DFT results

We ran r2SCAN+SOC on a Bi-on-Pb substitution in yttrium lead carbide (Y3PbC) [Pm-3m] (substituted fraction x = 1/8) and found that its substitution energy is 0.25 eV.

When O substituting for F (site 4 of 5) in NaZr2VF11 [C2/m] (1 in 22) is calculated with DFT (PBEsol), the substitution energy is 1.15 eV.

When a Ge-on-Sn substitution in ScRuPtSn intermetallic [I-4m2] (substituted fraction x = 1/8) is calculated with TM (remark: doubtful: it includes the strain energy of another functional's geometry), the substitution energy is 0.34 eV.

We ran r2SCAN-L on a Fe-on-Ni substitution in Sc3PdNi2 intermetallic [P4/mmm] (substituted fraction x = 1/8) (remark: doubtful: it includes the strain energy of another functional's geometry) and found that its substitution energy is 0.84 eV.

When a Pt-on-Pd substitution in RhPd2Cu9 intermetallic [P4/mmm] (substituted fraction x = 1/8) is calculated with DFT (PBEsol), the substitution energy is -0.16 eV.

When a Se-on-S substitution in potassium sodium sulfide (KNaS) [Pnma] (substituted fraction x = 1/8) is calculated with DFT (r2SCAN), the substitution energy is 0.02 eV.

When a Li-on-Ti substitution in tetragonal PbTiO3 [P4mm] (substituted fraction x = 1/6) is calculated with r2SCAN+SOC, the substitution energy is 8.30 eV.

We ran hybrid DFT (HSE06) on a Sb-on-Cu substitution in Cu2ZnSiS4 [Pmn2_1] (substituted fraction x = 1/8) and found that its substitution energy is 3.52 eV.

When K substituting for Hf (13-fold site) in Hf3Te2 [I4/mmm] (1 in 15) is calculated with r2SCAN+rVV10, the substitution energy is 2.54 eV.

When Au substituting for Mg in MgSn2 [P-62m] (1 in 12) is calculated with MACE-MPA-0 (machine-learned potential), the substitution energy is -0.19 eV.

When a Ca-on-Pd substitution in pyrite-type PdN2 (substituted fraction x = 1/8) is calculated with DFT (r2SCAN) (remark: doubtful), the substitution energy is -2.98 eV.

When a Pt-on-Pd substitution in lanthanum palladium arsenide (La2PdAs2) [P6_3/mmc] (substituted fraction x = 1/6) is calculated with DFT (PBEsol), the substitution energy is -0.10 eV.

When a Ge-on-As substitution in In3P2As [Pmm2] (substituted fraction x = 1/4) is calculated with PET-MAD-S 1.6+D3(BJ) (machine-learned potential), the substitution energy is 1.48 eV.

When a Sn-on-In substitution (10-fold site) in BaLa3In2 intermetallic [Pmc2_1] (substituted fraction x = 1/8) is calculated with WC (remark: doubtful: it includes the strain energy of another functional's geometry), the substitution energy is -0.79 eV.

When a Sn-on-In substitution in lithium indium lead oxide (LiInPb2O6) [R3] (substituted fraction x = 1/4) is calculated with r2SCAN+rVV10, the substitution energy is -0.64 eV.

When a Pb-on-Sb substitution in Sc4SbS3 [P6_3/mmc] (substituted fraction x = 1/6) is calculated with hybrid DFT (HSE06), the substitution energy is 1.46 eV.

When a Sb-on-Mg substitution in magnesium carbide (Mg2C3) [C2/m] (substituted fraction x = 1/24) is calculated with WC (remark: doubtful: it includes the strain energy of another functional's geometry), the substitution energy is 4.19 eV.

When an Al-on-Ge substitution in Sc4Ge2O [I4/mmm] (substituted fraction x = 1/10) is calculated with hybrid DFT (HSE06) (remark: doubtful: the cells may differ in a second way, such as a distortion that only some of them made, so their differences needn't come from the stated change), the substitution energy is 1.26 eV.

We ran r2SCAN+SOC on Al substituting for Sn (next to 3 Ge and 1 Si) in Sn2Ge7Si3 [Cm] (1 in 6) (remark: doubtful: it includes the strain energy of another functional's geometry) and found that its substitution energy is -0.33 eV.

We ran DFT (r2SCAN) on a Pd-on-Pb substitution in galena (PbS) [Fm-3m] (substituted fraction x = 1/16) and found that its substitution energy is 2.55 eV.

When a Mn-on-Co substitution in calcium cobalt silicide (CaCoSi) [P4/nmm] (substituted fraction x = 1/8) is calculated with DFT (PBEsol), the substitution energy is 0.64 eV.

We ran r2SCAN+SOC on Hf substituting for Ti (site 2 of 4) in Ti9NbZn2 [P4/mmm] (1 in 18) (remark: doubtful: it includes the strain energy of another functional's geometry) and found that its substitution energy is 0.21 eV.

We ran DFT (PBEsol) on a Pd-on-Co substitution in CoNi2Cu2 intermetallic [P-3m1] (substituted fraction x = 1/7) and found that its substitution energy is 0.18 eV.

When an Ag-on-Mg substitution (site 1 of 2) in magnesium molybdenum nitride (Mg3MoN4) [Pmn2_1] (substituted fraction x = 1/12) is calculated with SevenNet-0 (machine-learned potential), the substitution energy is 3.56 eV.

We ran r2SCAN+rVV10 on a Se-on-Cl substitution in CdSnSCl2 [Cmcm] (substituted fraction x = 1/12) and found that its substitution energy is 2.26 eV.

When a Zn-on-Ga substitution in CaPd2Ga3 intermetallic [P6/mmm] (substituted fraction x = 1/18) is calculated with DFT (r2SCAN), the substitution energy is 0.13 eV.

We ran DFT (r2SCAN) on a Zr-on-Hf substitution in hafnium germanide (HfGe2) [P3_212] (substituted fraction x = 1/9) and found that its substitution energy is -0.29 eV.

When a Na-on-Ca substitution in Ca2PtZn3Ga4 intermetallic [P-4m2] (substituted fraction x = 1/8) is calculated with DFT (PBEsol) (remark: doubtful), the substitution energy is 1.58 eV.

We ran DFT-LDA on Ga substituting for Ge (site 2 of 4) in SnGe5 [C2221] (1 in 20) and found that its substitution energy is 0.08 eV.

When Mn substituting for Pt in L12 TiPt3 [Pm-3m] (1 in 24) is calculated with DFT (r2SCAN), the substitution energy is 0.31 eV.

We ran PET-OMat-S (machine-learned potential) on a Si-on-Sb substitution in Al3PAsSb [P3m1] (+2.4% biaxial strain in the (0001) plane (indexed on the ordered cell), 1 in 4) and found that its substitution energy is 0.82 eV.

When a Hf-on-La substitution (site 1 of 2) in lanthanum aluminum germanide (LaAlGe) [P6_3/mmc] (substituted fraction x = 1/12) is calculated with vdW-DF3-opt2, the substitution energy is 2.11 eV.